Crystal & Symmetry & System & measured & Functional & Remark & Result \\
\hline
anatase TiO₂ (110) (bulk I41/amd, free-standing slab, 12 cation layers) & - & adsorbate density 3 H₂O/25 Å² on each face & - & r2SCAN+rVV10 & this method missed its lab check & surface formation energy (mean of both faces, relative to the crystal and free H2O at 0 K) -0.77 J m-2; reaction energy per H₂O taken up by the bare film (negative if exothermic) -1.210 eV \\
a free-standing (100) film of 5 cation layers cut from non-polar orthorhombic (Pbcn) HfO2 & - & indexed on a 4.9 × 5.7 × 5.2 Å cell, bare & - & HSE06 on r2SCAN+rVV10 geometries & not checked against measurements; it may have no barrier to the lower form; only metastable & surface formation energy (mean of both faces) 1.94 J m-2; energy with respect to the bulk monoclinic (P21/c) phase 785.2 meV per cation; absolute electrostatic potential energy difference between the vacuum regions on either side of the slab 0.00 eV \\
freestanding (001)-oriented tetragonal ZrO₂ (P42/nmc) thin film with a thickness of 2 cation layers & - & reference cell for hkl: 3.6 × 3.6 × 5.2 Å, adsorbate loading per face: 2 H₂O per 26 Å² & - & r2SCAN on r2SCAN+rVV10 geometries & the same calculation in r2SCAN+rVV10 missed its lab check; it may have no barrier to the lower form; only metastable & surface formation energy (mean of both faces, relative to the crystal and free H2O at 0 K) -0.03 J m-2; reaction energy per H₂O taken up by the bare film (negative if exothermic) -1.061 eV \\
free-standing (101) slab of polar orthorhombic (Pca21) Hf₀.₅Zr₀.₅O₂ with 8 cation layers & - & P along c, Hf and Zr in alternate planes, biaxial strain +1.5%, 1 OH⁻ on the positive polar surface and 1 H⁺ on the negative polar surface per 38 Å² cell & - & r2SCAN+rVV10 & not checked against measurements & surface formation energy (mean of both faces, relative to the equally strained crystal and free H2O at 0 K) 1.49 J m-2; energy referenced to zero-strain bulk m-phase (P21/c) and free H₂O at 0 K 496.0 meV per cation; energy of the bulk counterpart under the same strain above the strain-free bulk P21/c phase 55.9 meV per cation \\
a free-standing (110) film of 8 cation layers cut from cubic (fluorite, Fm-3m) CeO2 & - & with 2 HCl taken up on each face per 42 Å² cell & - & LDA on r2SCAN+rVV10 geometries & not checked against measurements & surface formation energy (mean of both faces, relative to the crystal and free HCl at 0 K) -0.01 J m-2; ΔE vs. bulk cubic (Fm-3m) fluorite plus isolated HCl at 0 K -4.6 meV per cation; reaction energy per HCl taken up by the bare film (negative if exothermic) -1.761 eV \\
unsupported (101̄1)-oriented slab of 6 cation layers from the P-3m1 hexagonal polymorph of La₂O₃ & - & orientation referred to a 3.9 Å × 3.9 Å × 6.1 Å cell, 2×1 periodic cell, after adsorption of 5 H₂O per 55 Å² on each face & - & r2SCAN+rVV10 & this method missed its lab check & surface formation energy (mean of both faces, relative to the crystal and free H2O at 0 K) -0.90 J m-2; reaction energy per H₂O taken up by the bare film (negative if exothermic) -1.637 eV \\
cobalt (Co) & P6₃/mmc & (101̄2)-oriented surface, unreconstructed stepped surface, (101̄1) terraces with closely spaced top two planes, edge termination second lowest in PBEsol energy, with 7-fold coordinated Co as its least coordinated atom & Co (phase not stated): mean surface energy = 2.282 J/m² (high temperature, printed temperature unit doubtful) & RPBE on rescaled PBEsol geometries & not checked against measurements & surface formation energy 2.27 J m-2 \\
tungsten (W) & Im3̄m & (734)-oriented surface, stepped surface with (211) terraces, unreconstructed & W (Im-3m): mean surface energy = 2.9 J/m² (crystal-vapor) & DFT (PBEsol) & not checked against measurements & surface formation energy 3.87 J m-2 \\